At the optB88-vdW level, TlCdInI5Br (P1) shows a mixing energy relative to TlCdInBr6 and TlCdInI6 in the P312 structure of -1.048 meV atom⁻¹.